film of pyrochlore Lu$_{2}$Sn$_{2}$O$_{7}$(110) on cubic PbSe(110) by r2SCAN+rVV10 with HSE06 band edges → valence band offset (Lu$_{2}$Sn$_{2}$O$_{7}$ relative to PbSe) -2.69 eV, conduction band offset (Lu$_{2}$Sn$_{2}$O$_{7}$ relative to PbSe) 1.45 eV
Ti5Nb [Cm] by r2SCAN → net magnetization 0.00 Bohr magnetons per atom
film of rock-salt LiF(100) on cubic BN(110) by r2SCAN+rVV10 with HSE06 band edges → valence band offset (LiF relative to BN) -2.74 eV, conduction band offset (LiF relative to BN) 3.31 eV
KTa$_{x}$Nb$_{1-x}$O$_{3}$ (x = 0.5)–La$_{x}$Y$_{1-x}$ScO$_{3}$ (x = 0.5) heterointerface, strained to KNbO$_{3}$ (001) by a dielectric-dependent hybrid + SOC → valence band offset (KTa$_{0.5}$Nb$_{0.5}$O$_{3}$ relative to La$_{0.5}$Y$_{0.5}$ScO$_{3}$) 0.0602 eV, theoretical band gap of KTa$_{0.5}$Nb$_{0.5}$O$_{3}$ 3.28 eV, theoretical band gap of La$_{0.5}$Y$_{0.5}$ScO$_{3}$ 6.31 eV
orthorhombic Mo$_{2}$C(010) deposited on orthorhombic Cs$_{2}$P$_{3}$(001) by r2SCAN+rVV10 (remark: this method failed a lab check: work of separation) → work of separation W$_{sep}$ 0.439 J/m²
trigonal BaMg$_{2}$Sb$_{2}$(0001) deposited on tetragonal SnO$_{2}$(101), fit 2 by r2SCAN+rVV10 → work of separation W$_{sep}$ 1.62 J/m², minimum interfacial distance 1.93 Å, interfacial dipole shift -1.57 eV
In$_{x}$Ga$_{1-x}$Sb (x = 0.8125)–InSb heterointerface, strained to InSb (001) by HSE06 + SOC (remark: a layer has next to no gap) → conduction band offset (InSb relative to In$_{0.8125}$Ga$_{0.1875}$Sb) 0.0590 eV, valence band offset (In$_{0.8125}$Ga$_{0.1875}$Sb relative to InSb) 0.0524 eV, theoretical band gap of In$_{0.8125}$Ga$_{0.1875}$Sb -0.0343 eV, theoretical band gap of InSb 0.0771 eV
monoclinic HfSe$_{3}$(001) deposited on cubic Si(110), fit 3 by r2SCAN+rVV10 → work of separation W$_{sep}$ 1.33 J/m², minimum interfacial distance 2.23 Å, interfacial dipole shift -0.126 eV